Simulation summary

| formula | symmetry | theory | result |
|---|---|---|---|
| FeIr2Al4 | R-3m | r2SCAN | unscreened plasma energy of the conduction electrons 4.63 eV; lowest principal unscreened plasma frequency 2.33 eV; lowest-energy plasmon 20.24 eV; LSPR quality factor −ε′/ε″ (λ = 633 nm) 0.42; opaque-surface solar absorptance α_sol 40 %; daylight transmission at 10 nm thickness 31 % |
| Nb4Ru5Al | P4/mmm | r2SCAN | unscreened plasma energy of the conduction electrons 4.28 eV; lowest principal unscreened plasma frequency 2.13 eV; lowest-energy plasmon 14.17 eV; opaque-surface solar absorptance α_sol 41 %; daylight transmission at 10 nm thickness 13 %; spectral width of the indefinite-permittivity range 0.00 eV |
| Pa3Pd2Si4 | C2/m | r2SCAN | unscreened plasma energy of the conduction electrons 1.95 eV; lowest principal unscreened plasma frequency 1.51 eV; lowest-energy plasmon 16.02 eV; opaque-surface solar absorptance α_sol 46 %; daylight transmission at 10 nm thickness 23 %; spectral width of the indefinite-permittivity range 0.00 eV |
| Ti2IrGa | Cmmm | r2SCAN | unscreened plasma energy of the conduction electrons 4.35 eV; lowest principal unscreened plasma frequency 3.37 eV; lowest-energy plasmon 16.61 eV; opaque-surface solar absorptance α_sol 42 %; daylight transmission at 10 nm thickness 20 %; spectral width of the indefinite-permittivity range 0.00 eV |
| AuSn4Sb | Cmcm | r2SCAN | unscreened plasma energy of the conduction electrons 6.19 eV; lowest principal unscreened plasma frequency 4.51 eV; lowest-energy plasmon 14.02 eV; LSPR quality factor −ε′/ε″ (λ = 633 nm) 1.2; opaque-surface solar absorptance α_sol 20 %; daylight transmission at 10 nm thickness 15 % |
| La2PtGa | P21/m | r2SCAN | unscreened plasma energy of the conduction electrons 3.12 eV; lowest principal unscreened plasma frequency 2.61 eV; lowest-energy plasmon 12.26 eV; LSPR quality factor −ε′/ε″ (λ = 633 nm) 0.52; opaque-surface solar absorptance α_sol 41 %; daylight transmission at 10 nm thickness 38 % |
| Zr6Zn5In | Immm | r2SCAN | unscreened plasma energy of the conduction electrons 2.50 eV; lowest principal unscreened plasma frequency 2.09 eV; lowest-energy plasmon 14.86 eV; opaque-surface solar absorptance α_sol 45 %; daylight transmission at 10 nm thickness 19 %; spectral width of the indefinite-permittivity range 0.00 eV |
| Y2Zn3Si | Pmc21 | r2SCAN | unscreened plasma energy of the conduction electrons 2.24 eV; lowest principal unscreened plasma frequency 1.37 eV; lowest-energy plasmon 14.03 eV; LSPR quality factor −ε′/ε″ (λ = 633 nm) 0.05; opaque-surface solar absorptance α_sol 45 %; daylight transmission at 10 nm thickness 28 % |
| La2Pt3AuSn4 | P-4m2 | r2SCAN | unscreened plasma energy of the conduction electrons 4.75 eV; lowest principal unscreened plasma frequency 4.02 eV; lowest-energy plasmon 12.04 eV; LSPR quality factor −ε′/ε″ (λ = 633 nm) 0.06; opaque-surface solar absorptance α_sol 44 %; daylight transmission at 10 nm thickness 31 % |
| CeCrGe3 | P63/mmc | r2SCAN | unscreened plasma energy of the conduction electrons 1.78 eV; lowest principal unscreened plasma frequency 1.11 eV; lowest-energy plasmon 15.82 eV; opaque-surface solar absorptance α_sol 46 %; daylight transmission at 10 nm thickness 19 %; spectral width of the indefinite-permittivity range 0.00 eV |
| Ca2Al3Ge | R-3m | r2SCAN | unscreened plasma energy of the conduction electrons 4.91 eV; lowest principal unscreened plasma frequency 4.70 eV; lowest-energy plasmon 13.79 eV; LSPR quality factor −ε′/ε″ (λ = 633 nm) 0.45; opaque-surface solar absorptance α_sol 36 %; daylight transmission at 10 nm thickness 23 % |
| SrNi4Si6 | I-42m | r2SCAN | unscreened plasma energy of the conduction electrons 3.99 eV; lowest principal unscreened plasma frequency 3.00 eV; lowest-energy plasmon 17.19 eV; opaque-surface solar absorptance α_sol 44 %; daylight transmission at 10 nm thickness 18 %; spectral width of the indefinite-permittivity range 0.00 eV |
| CaMg2Pd3 | P4/mmm | r2SCAN | unscreened plasma energy of the conduction electrons 6.17 eV; lowest principal unscreened plasma frequency 5.90 eV; LSPR quality factor −ε′/ε″ (λ = 633 nm) 0.99; opaque-surface solar absorptance α_sol 26 %; daylight transmission at 10 nm thickness 42 %; spectral width of the indefinite-permittivity range 0.00 eV |
| Gd2AgHg | Fm-3m | r2SCAN | unscreened plasma energy of the conduction electrons 3.15 eV; lowest-energy plasmon 11.37 eV; opaque-surface solar absorptance α_sol 45 %; daylight transmission at 10 nm thickness 32 %; average imaginary part of the interband relative permittivity (800–2500 nm) 31 |
| Y2Ru2Al | Immm | r2SCAN | unscreened plasma energy of the conduction electrons 3.52 eV; lowest principal unscreened plasma frequency 2.87 eV; lowest-energy plasmon 12.97 eV; opaque-surface solar absorptance α_sol 42 %; daylight transmission at 10 nm thickness 26 %; spectral width of the indefinite-permittivity range 0.00 eV |
| LaAg2Zn9 | R-3m | r2SCAN | unscreened plasma energy of the conduction electrons 4.13 eV; lowest principal unscreened plasma frequency 3.67 eV; lowest-energy plasmon 11.98 eV; LSPR quality factor −ε′/ε″ (λ = 633 nm) 0.20; opaque-surface solar absorptance α_sol 34 %; daylight transmission at 10 nm thickness 12 % |